Simulation summary

Task: estimate the DFT (PBEsol) result for the (001) surface plane of rutile HfO₂ (9.6 Å thin film).
Answer: surface energy σ 1.81 J/m²